DFT results

We ran PBEsol on AgIn (P4/mmm) and found that its minimum optical phonon frequency ω_min at the Γ point (imaginary modes negative) is 77.14 cm⁻¹.

When SiGe₁₁ (P3m1) is calculated with PET-MAD-S 1.6 (machine-learned potential), the minimum optical phonon frequency ω_min at the Γ point (imaginary modes negative) is 38.08 cm⁻¹.

We ran PBEsol on HgCdSTe (P3m1) and found that its minimum optical phonon frequency ω_min at the Γ point (imaginary modes negative) is 22.91 cm⁻¹.

When BaIn₂ (P4/nmm) (ε = -4.5% along [110], all other strain components zero) is calculated with PBEsol, the minimum optical phonon frequency ω_min at the Γ point (imaginary modes negative) is 51.93 cm⁻¹.